Simulation summary

Formula & Case & Theory & Remark & Distance from the H atom to its nearest bonded neighbour, W [Å] & Bader charge of the H atom [e] \\
\hline
interstitial H in a stack of monoclinic HfO2(010) between W(110) electrodes & 3.8 Å inside the electrode from interface 1, 9.4×10¹³ per cm² & r2SCAN meta-GGA & one site in one model & 1.85 & -0.58 \\
H_i in the W(110)/a-Al$_{2}$O$_{3}$/W(110) stack with 6.2 excess O per nm² & within the electrode, d = 3.8 Å from interface 1, 8.8×10¹³ cm^-2 & r2SCAN meta-GGA & one site in one model & 1.85 & -0.58 \\